Computed values

| Formula | Symmetry | System | Theory | Remark | Result |
|---|---|---|---|---|---|
| SrCu2Te2 | P-3m1 | - | LDA | doubtful | electron effective mass 0.42 m_e |
| γ-InSe | R3m | -1% uniaxial strain along [1-100] | r2SCAN+D3(BJ) | - | lowest optical phonon at the zone centre (negative if imaginary) 40.26 cm⁻¹ |